At the DFT-r2SCAN level, Al5Cr2Hf (I4/mmm, No. 139) shows an interband ε2 (3 eV) of 19 and an interband ε2 (5 eV) of 11.